a-InGaZnO4 at a low density of 4.75 g/cm³, In atom (bonded to 6 O; 3.63 Å from the defect) at an O vacancy holding one H (charge -1; as H on metal; the missing O was bonded to 2 Ga and 1 Zn; nearest metals Zn at 1.7 Å, Ga at 1.7 Å, Ga at 2.9 Å, Ga at 3.5 Å and In at 3.8 Å)
functional: LAK on r2SCAN geometries
remark: such values missed their lab check, which had only other elements; a learned potential made the glass; metals trap two of the electrons, and in HSE06 such forms are almost never as stable as charge +1; the sign means little, as η is near 1
quadrupole coupling C_Q of ¹¹⁵In: -223 MHz

α-quartz SiO2 (space group P3_221), Si vacancy neighboring Li at an interstitial site, most stable configuration of each charge state
functional: DD-r2SCAN
remark: not checked against measurements
relaxation volume (charge -2, Fermi level at the valence band top): 10.9 Å³
relaxation volume (charge -2, Fermi level at the conduction band bottom): -30.4 Å³